Simulation summary

According to PET-MAD (a learned potential), strontium diffusion via the Si²⁺–O–Si⁴⁺ bridge (across site 15, ∠Si–O–Si = 142°) in Si(001)/SiO2 interface model A has a formation energy with respect to the atom in crystalline silicon of -5.87 eV and a diffusion barrier of 4.18 eV.
At the PET-MAD (a learned potential, unrelaxed) level, substitutional S on Ge site 5 of plane 3, with 1 Ge and 3 Si nearest neighbors, in wide sample 2 of an amorphous Ti0.50(Si,Ge)0.50 contact to Si0.5Ge0.5 shows a dopant segregation energy referenced to the bulk of -0.29 eV.
According to a tunnelling model on r²SCAN (VASP, relaxed), P substituting for Si in plane 5 (site 1, 4 Si neighbors) at the a-Ti0.50Si0.50/Si interface, sample 3 has a decimal logarithm of the specific contact resistivity in ohm cm² of -9.56.
At the ωB97M-V (PySCF, def2-TZVPD) level, the AlH + H3Si–NH2 insertion reaction shows a binding energy (BE) of the intermediate complex of 41.56 kJ mol⁻¹, an insertion barrier ΔE‡ of 32.61 kJ mol⁻¹ and an energy of reaction of -159.56 kJ mol⁻¹.
At the PET-MAD (a learned potential) level, boron diffusion via the Si²⁺–O–Si⁴⁺ bridge (across site 29, ∠Si–O–Si = 171°) in Si(001)/SiO2 interface model A shows a ΔE of the hop of -0.200 eV and a diffusion barrier of 1.17 eV.
At the PET-MAD (a learned potential) level, the Ge jump along Si³⁺–(NH)_O–Ge_Si (Ge replacing Si⁴⁺) at the SiO2/Si(110) interface (model C, across, no. 3, θ(Si–O–Si) = 130°, strain ε = +1.0%) shows a formation energy with respect to the atom in crystalline silicon of 4.10 eV and a ΔE of the hop of -1.31 eV.
At the PET-MAD (a learned potential) level, an O adlayer on a monolayer Re film on the Ag(111) substrate shows an energy of adsorption of oxygen at 1/4 ML surface coverage of -6.14 eV, an adsorption energy E_ads of the O added between 1/4 and 1/2 ML of -4.59 eV, a differential O adsorption energy from 1/2 to 1 ML of -3.87 eV and a vertical vibrational frequency of oxygen at a coverage of 1/4 monolayer of 359 cm^-1.
According to r²SCAN (VASP, on a learned potential's structure, mesh ang: 32), the Ru(20-23) GB with C_i at site 3 has a per-defect segregation energy of -0.686 eV.
At the OrbMol (a learned potential, on PBE0 structures) level, the CFCl + H3Si–SiH3 insertion reaction shows an insertion barrier ΔE‡ of 30.48 kJ mol⁻¹, an energy of reaction of -257.61 kJ mol⁻¹ and an attacker singlet/triplet gap of 155.44 kJ mol⁻¹.
According to CCSD(T) at the basis limit, the GaH + H3CH2Si–SH insertion reaction has a binding energy (BE) of the intermediate complex of 27.69 kJ mol⁻¹, an insertion barrier ΔE‡ of 59.94 kJ mol⁻¹ and an energy of reaction of -113.71 kJ mol⁻¹.
At the r²SCAN level, a Σ5 (210) CSL boundary in Rh with Cl-for-Rh substitution at the large-volume site shows a per-defect segregation energy of -2.13 eV, a grain boundary energy per unit area of -0.641 J/m², an excess volume Vex of 1.69 Å and a resistance-area product of 0.6647 fΩ m².
At the r²SCAN (VASP, relaxed, k points: 4, spin orbit: False) level, Sb_Si at the a-Pt0.50Si0.50/Si contact (sample 2, plane 1, site 1, neighbours: 2 Pt, 2 Si) shows a dopant segregation energy referenced to the bulk of -0.836 eV, a ΦBn shift of -0.103 eV and a dopant-induced volume change of 14.0 Å3.
At the PET-MAD (a learned potential) level, the Σ19(116) GB of Cu with C_i (site 1) + C_i (site 3) + C_Cu (loose site) shows a per-defect segregation energy of -0.77 eV, a grain boundary energy per unit area of -0.155 J/m² and an excess volume Vex of 0.749 Å.
At the HSE06 + spin-orbit coupling level, a substitutional boron dopant at the amorphous-Ti0.50Si0.50-on-Si contact (wide sample 6, atomic layer 1, Si site 5, neighbouring atoms: 1 Ti and 4 Si) shows a dopant segregation energy referenced to the bulk of -0.85 eV and a ΦBn shift of 0.107 eV.
At the PET-MAD (a learned potential, grain ang: 16, relaxed ang: 12) level, a Σ19(331) grain boundary in Cu with substitutional S at the tight site shows a per-defect segregation energy of -0.237 eV, a grain boundary energy per unit area of 0.636 J/m² and an excess volume Vex of 1.22 Å.
At the r²SCAN level, the tungsten Σ5(100) twist boundary with interstitial nitrogen at site 2 shows a per-defect segregation energy of -3.48 eV, a grain boundary energy per unit area of 1.94 J/m², an excess volume Vex of 0.316 Å and a resistance-area product of 1.848 fΩ m².
At the PET-MAD (a learned potential) level, Ge hopping along Si⁴⁺-O-Si⁴⁺ in amorphous SiO2, model G (across 29: Si-O-Si 133°) shows a ΔE of the hop of 0.00806 eV and a diffusion barrier of 0.922 eV.
According to HSE06 + spin-orbit coupling, the Sb_Si impurity at film site 10 in wide sample 10 of the Si/a-Ti0.50Si0.50 interface (local coordination 4 Ti + 3 Si) has a dopant segregation energy referenced to the bulk of -1.19 eV and a ΦBn shift of -0.0272 eV.
At the LDA (SIESTA, on a learned potential's structure, single-ζ) level, Mo Σ3(112) GB + S (interstitial, site 3) shows a resistance-area product of 1.245 fΩ m².
According to PET-MAD (a learned potential), a Σ3 twist (110) grain boundary in Mo with O in hole 2 and its roomy atom taken out, in a 3-fold cell has a per-defect segregation energy of -0.9 eV, a grain boundary energy per unit area of 0.899 J/m² and an excess volume Vex of 0.299 Å.
According to OrbMol (a learned potential, on PBE0 structures), H(H3C)2Si-CF2CF3 (C2F4 elimination) has an energy barrier of 2.325 eV and an energy change of the reaction of 0.238 eV.
According to r²SCAN, sample 2 of the contact of amorphous Ti0.50(Si,Ge)0.50 on Si0.5Ge0.5 with Ge replaced by P at plane 2, site 1 (2 Ge and 2 Si neighbours) has a dopant-induced volume change of -1.24 Å3, a residual energy E_res after removing the dopant of 0.00013 eV and an absolute value of the volume change that persists after the dopant is removed of 0.038 Å3.
At the HSE06 (VASP, on a learned potential's structure) level, carbon migrating across the O–Si(IV)–O unit around site 5 in SiO2 glass (model A, 119° and 156° Si–O–Si bridges) shows a formation energy with respect to the atom in crystalline silicon of 4.42 eV and a ΔE of the hop of 0.403 eV.
According to the mean of r²SCAN and BEEF-vdW, O on Re(0001) under +1% strain has an energy of adsorption of oxygen at 1/4 ML surface coverage of -3.63 eV, an adsorption energy E_ads of the O added between 1/4 and 1/2 ML of -3.49 eV, a work function change at 1/4 ML of 0.11 eV, a vertical vibrational frequency of oxygen at a coverage of 1/4 monolayer of 529 cm^-1 and an energy to exchange the top two layers with adsorbed oxygen of 0.00 eV atom⁻¹.
According to LDA (VASP, on a learned potential's structure), a Σ = 7 (123) boundary in W with H inserted into interstice 1 has a per-defect segregation energy of -1.01 eV.
According to BEEF-vdW (Quantum ESPRESSO), oxygen on a monolayer of Co on Os(0001) at -4.8% strain has an energy of adsorption of oxygen at 1/4 ML surface coverage of -2.85 eV, an adsorption energy E_ads of the O added between 1/4 and 1/2 ML of -1.93 eV, a differential O adsorption energy from 1/2 to 1 ML of -1.29 eV and a work function change at 1/4 ML of 0.80 eV.
At the PET-MAD (a learned potential) level, a (10-11) GB in Ru with C occupying interstitial site 2 and S substituting for Ru at the expanded site shows a per-defect segregation energy of 0.0328 eV, a grain boundary energy per unit area of 0.478 J/m² and an excess volume Vex of 1.68 Å.
At the ωB97M-V (PySCF) level, the insertion of B(OH) into H3C-SiF3 shows an insertion barrier ΔE‡ of 94.35 kJ mol⁻¹, an energy of reaction of -185.28 kJ mol⁻¹ and an attacker singlet/triplet gap of 311.74 kJ mol⁻¹.
According to r²SCAN, a Σ = 7 (123) boundary in W with F inserted into interstice 1 has a per-defect segregation energy of -3.85 eV and an excess volume Vex of 0.788 Å.
According to r²SCAN (our DFT code, on a learned potential's structure, coarse mesh), the C-doped Mo Σ3(110) twist GB (interstitial site 2) has a per-defect segregation energy of -1.17 eV.
At the PET-MAD (a learned potential, unrelaxed) level, In substituting for Si in plane 1 (site 2, 4 Si neighbors) at the a-Ti0.50Si0.50/Si interface, sample 20 shows a dopant segregation energy referenced to the bulk of -0.513 eV.
According to PET-MAD (a learned potential), nitrogen migrating across the O–Si(IV)–O unit around site 143 in SiO2 glass (model A, 174° and 130° Si–O–Si bridges) has a formation energy with respect to the atom in crystalline silicon of 4.21 eV and a ΔE of the hop of -0.391 eV.